DFT results

Si0.5Ge0.5(100)-(2×1), with one H on each dimer atom, etch step (*Si)SiF3 + HF(g) → *SiH + SiF4(g) (HF breaking the last Si-Si back bond; once the site has reacted with 2 HF), initial bond lengths of one Si at the site: Si–F 1.58, 1.59 and 1.59 Å, Si–Si 2.33 Å, 1.22 nm² surface cell / transition-state theory on ωB97M-V//r2SCAN+rVV10 with a CCSD(T) cluster correction (remark: r2SCAN+rVV10 missed its lab check on barriers; one random arrangement of the alloy) / log10 of the gas-surface reaction rate per open site in s⁻¹ at 1 Torr and 25 °C, gas phase as the initial state: -23.0 / log10 of the gas-surface reaction rate per open site in s⁻¹ at 1 Torr and 250 °C, gas phase as the initial state: -12.1 / log10 of the gas-surface reaction rate per open site in s⁻¹ at 1 Torr and 600 °C, gas phase as the initial state: -6.1 / log10(k/s⁻¹) from the adsorbed state at 25 °C: -17.6 / log10(k/s⁻¹) from the adsorbed state at 250 °C: -5.0
Al3Ru2 in I4/mmm, F_i center / DFT (r2SCAN) / Ω_rel (supercell size: 245 sites): 12.7 Å³ / separation between the defect atom and its nearest Al neighbour: 1.71 Å
amorphous In-Ga-Zn oxide (In:Ga:Zn = 4:2:3), In atom (bonded to 5 O; 3.73 Å from the defect) at interstitial H (charge -1; as a hydroxyl; nearest metals Ga at 2.2 Å, Zn at 2.2 Å, Ga at 2.5 Å, Zn at 2.6 Å and In at 3.1 Å) / HSE06 on r2SCAN geometries (remark: such values missed their lab check, which had only other elements; a learned potential made the glass; metals trap two of the electrons, and in HSE06 such forms are almost never as stable as charge +1; includes a lasting rearrangement of the glass) / ¹¹⁵In nuclear quadrupole coupling constant (C_Q): 352 MHz
HCO* → CH* + O* on Pt(111) / harmonic transition-state theory on rev-vdW-DF2 (remark: this method missed its lab check on barriers) / 200 °C forward rate constant, log10(k/s⁻¹): -9.0 / 300 °C forward rate constant, log10(k/s⁻¹): -5.5 / 400 °C forward rate constant, log10(k/s⁻¹): -3.0 / log₁₀(k_−1/s⁻¹), reverse step, per site with θ = 1 for each reacting adsorbate, T = 300 °C: -1.5
interstitial C at the asymmetric 35.4° grain boundary (1 -4 1)/(-11 -4 5) (Σ27) in bcc Mo, site ranked 28 of 67 from the most stable by a learned potential, 0.79 solute atoms per nm² / RPBE (remark: not checked against measurements) / ΔE_seg (reference: solute at its most stable site in bulk Mo, negative = favourable): -1.04 eV
α-cristobalite SiO2(101) surface with 4.9 single silanol groups per nm², Mo atom (in Cl2HMoOS; bonded to O, 2 Cl and S, and to O of the surface) of the adsorbed product of the step O-MoOCl3* + H2S → O-MoOCl2(SH)* + HCl (earlier: MoOCl4 binds at O-H and loses Cl as HCl), at a coverage of 0.61/nm² / PBEsol ΔSCF on r2SCAN+rVV10 geometries (remark: its lab check passed, but had no case like this; its calibration, in a metal, may not carry over; the product may have lower forms; less sure, as electrons probably drifted into a level that the hole pulls down; functionals disagree widely; less sure for a transition metal in a compound) / Mo 3d5/2 binding energy (referenced to the vacuum level of the adsorbate-free surface, calibrated to one measured line): 238.39 eV
oxygen at the Σ7 (321)[-111] symmetric tilt grain boundary in fcc iridium, one impurity atom per 0.83 nm² / DFT (r2SCAN) (remark: not checked against measurements) / solute energy at the most stable free-surface site on either side of the fracture, relative to substitutional solution in bulk Ir (negative = segregates): -4.38 eV
ferroelectric orthorhombic hafnium oxide, V_Hf-F_O, ground-state structure at each charge state q / hybrid DFT (HSE06) (remark: not checked against measurements) / lowest eigenvalue of the elastic dipole tensor in charge state -1, with the Fermi level at the VBM (positive for lattice expansion): -1.5 eV / middle principal elastic dipole moment at charge -1, Fermi level at VBM (sign convention: positive expands the crystal): 7.9 eV / largest principal elastic dipole component, q = -1, Fermi level referenced to and set at the VBM (positive sign for lattice dilation): 14.9 eV
Lu3Os in Pnma, r2SCAN structure, axes c < a < b / hybrid DFT (HSE06) / G/A (ballistic) across (111): 0.204 ×10¹⁵ S/m²
Hf(NMe2)4 adsorbed on hydroxylated β-Ga2O3(010), with 5.8 terminal OH and 5.8 bridging OH per nm², coverage 0.73 per nm², reacted: HfC8H26N4 (with H2 from the surface, on O) / ωB97M-V//r2SCAN+rVV10 (remark: not checked against measurements; other products may be lower) / reactive adsorption energy from the gas (negative if exothermic): -3.45 eV
the gas-phase ion-pair formation e⁻ + ZnCl2(NHMe2) → ZnCl2⁻ + HNMe2⁺ + e⁻ / r2SCAN-D4//ωB97X-D3(BJ) (remark: not checked against measurements) / thermodynamic threshold energy at 0 K: 7.83 eV
germanium-I, S_Ge center, at the measured lattice, charge 0, atom: Ge with 1 S at 2.38 Å and 3 Ge at 2.45 to 2.47 Å, 2.4 Å from the defect / r2SCAN ΔSCF (remark: such values missed their lab check; one k-point can split like atoms by about 0.3 eV; r2SCAN's shift here is over 25% off that measured for like bonds) / initial-state component of the germanium 2p XPS chemical shift, referenced to the defect-free host: 0.52 eV
a single Rh adatom on Rh(111) with Ge in a quarter of its top layer / DFT (PBEsol) (remark: the same calculation in r2SCAN+rVV10 missed its lab check on metal adatoms; the added element's arrangement is assumed) / ΔE_ads from the free atom (negative = exothermic): -5.149 eV
In-Ga-O in the amorphous phase (In:Ga at. ratio 3:1), O atom (neighbours In at 2.07 Å (which has 6 O), In at 2.15 Å (6 O), In at 2.26 Å (6 O)), pristine structure from quench run 2 / r2SCAN ΔSCF (remark: not checked against measurements; a learned potential made the glass) / O 1s core-level binding energy shift relative to the O average in the defect-free film: -0.73 eV
the reaction PF3* → PF2* + F* on Si-terminated IrSi(011) (axes b < a < c) / harmonic transition-state theory on RPBE//rev-vdW-DF2 / 200 °C forward rate constant, log10(k/s⁻¹): 7.2 / 300 °C forward rate constant, log10(k/s⁻¹): 8.0 / 400 °C forward rate constant, log10(k/s⁻¹): 8.6 / log₁₀(k_−1/s⁻¹), reverse step, per site with θ = 1 for each reacting adsorbate, T = 300 °C: -2.1 / reactive sticking coefficient at 300 °C (log10): -3.2
fluorinated anatase TiO2(101), with 10.3 F per nm², reaction Ti* + 4 F* + 2 Sn(acac)2(g) → Ti vacancy + TiF2(acac)2(g) + 2 SnF(acac)(g) at a top Ti atom (originally bonded to 4 O and 2 F), cell area 1.16 nm² / ωB97M-V//r2SCAN+rVV10 (remark: r2SCAN+rVV10 missed its lab check on which materials etch) / energy change of the overall reaction per etched atom: 3.12 eV
h-BN-like Al0.67Sc0.33N with 8.33% B substitution on the cation sublattice, layers constrained to be planar, pinned to the wurtzite polymorph's (0001) surface mesh, biaxial in-plane strain of -3%, cation disorder from a single Al28Sc16B4N48 SQS / r2SCAN+rVV10 / average AIM (Bader) charge of Al: 2.50 e / average AIM (Bader) charge of Sc: 1.86 e / average AIM (Bader) charge of B: 2.27 e / average AIM (Bader) charge of N: -2.27 e
amorphous In-Ga oxide (In:Ga = 1:5), O atom (bonded to 2 In and 2 Ga; to 1 In and 2 Ga without the defect; 2.42 Å from the defect) at interstitial H (charge -1; as H on metal; nearest metals Ga at 1.7 Å, Ga at 1.8 Å, Ga at 2.3 Å, Ga at 2.8 Å and In at 3.3 Å) / HSE06 on r2SCAN geometries (remark: such values missed their lab check; a learned potential made the glass; usually not the lowest form at this charge) / C_Q(¹⁷O): 3.17 MHz
the gas-phase ion-pair formation e⁻ + Hf(tBu)(OMe)3 → Hf(tBu)(OMe)2⁺ + OCH3⁻ + e⁻ / r2SCAN-D4//ωB97X-D3(BJ) (remark: not checked against measurements) / thermodynamic threshold energy at 0 K: 9.19 eV
clean (110)-oriented NiAl surface, surface Al atom (bonded to 6 Ni and 4 Al, and to I of the adsorbate; 0.1 Å above the adsorbate-free surface's top heavy atom; one of 2 alike) beside intact adsorbed TiI4, at a coverage of 1.08/nm² / RPBE ΔSCF on r2SCAN+rVV10 geometries (remark: its lab check passed, but had no case like this; at best metastable, as a reacted form is lower) / Al 2p3/2 binding energy shift relative to the substrate peak: 0.27 eV
layered hexagonal (held flat) AlN with Sc on 33.3% of the cation sites, clamped to the wurtzite phase's (0001) plane at +2% biaxial strain, one quasi-random Al32Sc16N48 cell / HSE06 on r2SCAN+rVV10 geometries (remark: not checked against measurements) / ΔE vs. wurtzite film: 112.2 meV per formula unit
InGaZnO4 (amorphous, quench rate = 270 K/ps), O atom (bonded to 2 In, 1 Ga and 1 Zn at 2.02 to 2.15 Å), pristine structure from quench run 3 / LAK on r2SCAN geometries (remark: such values missed their lab check; a learned potential made the glass) / C_Q(¹⁷O): -2.78 MHz
porous low-k organosilicate glass (SiCOH) with two methyl groups per three Si atoms (simulated as Si27C18O45H54), reaction Si-CH3 + HF → Si-F + CH4 of one molecule with one Si-CH3 bond, once the molecule has reacted with one 1.84 Å bond taken as typical, where the attacked silicon was bonded to 3 O and 1 C and the departing carbon to 3 H and 1 Si, making angles of 110°, 111° and 112° with the bond / r2SCAN+rVV10 (remark: the glass is a bond-switching model) / distance from the molecule-derived F to the attacked Si site: 1.59 Å
Si2N2O in Cmc21, B on Si's site next to N on O's site, charge +2, atom: Si with 3 N at 1.65 Å, 2.1 Å from the defect / PBEsol ΔSCF on r2SCAN geometries (remark: such values missed their lab check; the ground state's spin is unsure; the frozen core may make Si's shifts 10 to 20% too large) / Si 2p binding energy shift with respect to the pristine bulk: 1.61 eV
the gas-phase reaction W(tBu)Cl5 → WCl5 + tBu / r2SCAN-D4//PBE0-D3(BJ) (remark: spin-orbit coupling is treated only roughly) / BDE at 298 K: 49.3 kJ mol⁻¹
amorphous Si3N4, surface groups: 4.3 NH2/nm² + 4.3 NH/nm², reaction [C2H2N3]* + MoCl5 → Cl* + [C2H2N3]MoCl4 at a full inhibitor layer of 1,2,4-triazole (bound by triazole + NH2* → C2H2N3* + NH3; 3.4 per nm²), 1.16 nm² supercell, gas pressure 10 Pa / transition-state theory on optB88-vdW//r2SCAN+rVV10 (remark: not checked against measurements; from a constrained structure, not a true saddle; its edge-sharing tetrahedra may be unusually reactive; one patch of a glass that a learned potential made; the slab has a lower form; with estimated vibrations) / log10 of the net rate per site in s⁻¹ at 250 °C, ignoring competing reactions: -10.6 / log10 of the net rate per site in s⁻¹ at 400 °C, ignoring competing reactions: -8.5 / log10 of the net rate per site in s⁻¹ at 550 °C, ignoring competing reactions: -7.3
Dy-doped wurtzite AlN with Dy on 4.17% of cation sites, fully relaxed, single Al46Dy2N48 SQS, single domain / DFT (LDA) (remark: the same calculation in r2SCAN+rVV10 missed its lab check) / piezoelectric modulus d33: 6.9 pm/V / piezoelectric modulus d31: -2.9 pm/V / piezoelectric modulus d15: -3.6 pm/V / film piezoelectric modulus d33,f under substrate clamping, along c: 4.96 pm/V
one In atom on free-standing graphene with a divacancy, where it lands / r2SCAN+rVV10 (remark: this method missed its lab check) / distance from the sheet's mid-plane: 2.17 Å
O(2×2)/Ru(0001) surface with hcp-site O at 1/4 ML coverage, C atom (bonded to 3 H and Al; one of 2 alike) of intact adsorbed AlMe2Cl, at a coverage of 0.99/nm² / r2SCAN on r2SCAN+rVV10 geometries / ground-state q_Bader(C): -0.73 e / C Bader charge (core-hole state, incl. hole charge): -1.38 e / change in adsorbate Bader electron population from the ground state to the core-hole state (overestimates electron transfer): 0.26
V_O containing one H in amorphous In_3Sn_1Zn_2O_x, mean across sites / DD-PBE0 (remark: a learned potential made the glass; not checked against measurements; in r2SCAN it would probably ionise first at some sites) / minimum barrier for a single hop converting M–H to hydroxyl, q = +1: 1.16 eV / E_a,min of a single metal-to-metal H hop, q = +1: 1.48 eV
amorphous Ta2O5 with 4.7 OH per nm², reaction HfCp2Cl2 → Hf(C5H5)2Cl* + Cl* (HfCp2Cl2 = dichlorobis(cyclopentadienyl)hafnium), 1.27 nm² cell, gas at 10 Pa / transition-state theory on HSE06-D3(BJ)//r2SCAN+rVV10 (remark: r2SCAN+rVV10 missed its lab check on sticking probabilities; one patch of a glass that a learned potential made; the slab has a lower form) / log10 of the rate constant from the adsorbed state in s⁻¹ at 250 °C: 5.9
cleavage of the YI–I bond in gas-phase YI2 / ωB97M-V//ωB97X-D3(BJ) (remark: not checked against measurements) / dissociation energy at 0 K: 3.44 eV